DFT results

* low-density amorphous structure of InGaZnO4 at 5.24 grams per cubic centimetre, In atom (bonded to 5 O; 2.82 Å from the defect) at interstitial H (charge -1; as H on metal; nearest metals Zn at 1.8 Å, In at 1.9 Å, Zn at 2.7 Å, Ga at 2.7 Å and In at 2.8 Å): LAK on r2SCAN geometries (remark: such values missed their lab check, which had only other elements; a learned potential made the glass; usually not the lowest form at this charge; includes a lasting rearrangement of the glass) ¹¹⁵In nuclear quadrupole coupling constant (C_Q) 289 MHz